monoclinic Au4SnSiBi4 (space group Pm) | DFT-PBEsol | shortest center-to-vertex distance in the Si coordination polyhedron 2.396 Å | maximum distance from Si to its first-shell neighbors 2.498 Å